Computed values

Crystal & System & Functional & Remark & ΔEa,app (covered − clean), with gas-phase reference states [eV] \\
\hline
the reaction CO2* → CO* + O* on Ru(0001) precovered with 11.8 O per nm² & 1.02 nm² cell & r²SCAN+rVV10//rev-vdW-DF2 & the same calculation in rev-vdW-DF2 missed its lab check on clean surfaces' barriers; it binds differently on the clean surface & 1.35 \\
MoOCl4* → MoCl4* + O* on Mo(321) precovered with 10.8 H/nm² & 1.11 nm² cell & optB88-vdW//rev-vdW-DF2 & the same calculation in rev-vdW-DF2 missed its lab check on clean surfaces' barriers; the barrier may be too high, as the path starts above the reactants' lowest state; the layer rearranges into a higher form than its reference, and a lower one may exist; the clean surface's value is doubtful; further bonds break past the saddle & 1.91 \\